Computed values

r2SCAN+U gives FeTiBr4 [P2/m, #10] an atomic volume of 28.0 Å3/atom.

DFT (r2SCAN) gives K5CuSb2 [R-3m, #166] an atomic volume of 35.8 Å3/atom.